Calculated properties

[r2SCAN meta-GGA] Co1 O3 Sr1 [P63/mmc]: energy of formation = -2.03 eV/atom
[r²SCAN+rVV10] Ag1 Bi1 Fe2 O5 [P4/mmm]: energy of formation = -1.28 eV/atom
[GGA-PBE] Rb4Pb9 [I4mm]: energy of formation = -0.16 eV/atom
[r2SCAN meta-GGA] LiF·2H2O [Pna21]: energy of formation = -1.54 eV/atom
[r²SCAN+U] CsCo2F7 [P4/mmm]: energy of formation = -2.36 eV/atom
[GGA-PBEsol] γ′-TaCo3: energy of formation = -0.28 eV/atom
[r2SCAN meta-GGA] H1 Na1 O6 P2 [C2]: energy of formation = -2.12 eV/atom
[r²SCAN+rVV10] Ca1 Ga1 Pt1 [Pnma]: energy of formation = -0.97 eV/atom
[r²SCAN+U] Fe1 La1 Na1 O4 [P4/nmm]: energy of formation = -2.33 eV/atom
[PBE+D3] H4 N1 P1 [P-1]: energy of formation = -0.12 eV/atom
[r²SCAN+rVV10] O5 Pb1 Sr4 [P21/m]: energy of formation = -2.66 eV/atom
[r2SCAN meta-GGA] GaPO4 [P1]: energy of formation = -2.29 eV/atom; vs measured: GaPO4 (trigonal, P3121): formation enthalpy = -1413 kJ/mol
[r²SCAN+U] Li3 Mo4 O8 [C2]: energy of formation = -2.00 eV/atom
[r2SCAN meta-GGA] Bi1 Pd1 Sb1 [P213]: energy of formation = -0.26 eV/atom
[r2SCAN meta-GGA] Ce1 La2 O5 [Pnma]: energy of formation = -3.68 eV/atom
[GGA-PBE] LiHF2 [R-3m]: energy of formation = -2.32 eV/atom; vs measured: formation enthalpy = -945.3 kJ/mol, or -2.449 eV/atom (298 K)
[GGA-PBE] Ga2 Ir1 Ru1 Y2 [Pmn21]: energy of formation = -0.69 eV/atom
[HSE06 hybrid DFT] Ba1 F8 Mg1 Pb2 [P4/mmm]: energy of formation = -3.07 eV/atom
[r²SCAN+rVV10] Cs1 Fr1 Te1 [P-62m]: energy of formation = -1.22 eV/atom
[GGA-PBE] Nb4 Si3 Ta1 [I4/mcm]: energy of formation = -0.68 eV/atom
[GGA-PBE] tetragonal YO(OH): energy of formation = -2.64 eV/atom
[r2SCAN meta-GGA] As2 B1 Fe3 Mn3 [P-62m]: energy of formation = -0.26 eV/atom
[r2SCAN meta-GGA] C2 Lu2 Ru1 [Pnma]: energy of formation = -0.48 eV/atom
[r²SCAN+rVV10] CsAuTe2 [P4/mbm]: energy of formation = -0.63 eV/atom